Crystal, Space group, Functional, Result
Ag3OsI2F6, C2/m, r²SCAN, 2p orbital population per F atom (occupied states) 5.5; centroid of the occupied F 2p PDOS (E_VBM = 0) -5.02 eV
Ba6BiP3, P21/m, r2SCAN+rVV10, mean Ba Bader volume 33.1 Å^3; mean Bi Bader volume 60.8 Å^3; mean P Bader volume 47.4 Å^3
Pd2Ge, P4/nmm, r²SCAN, mean Pd Bader volume 16.4 Å^3; mean Ge Bader volume 13.6 Å^3
CdInF3, C2/m, HSE06, theoretical Eg^dir 2.28 eV; theoretical band gap in the presence of spin-orbit coupling 1.48 eV